| Compound | System | Functional | Remark | Electron affinity χ [eV] |
|---|---|---|---|---|
| SnSSe | isolated sheet, +2% biaxial strain in its plane | GGA-PBEsol | doubtful | 5.49 |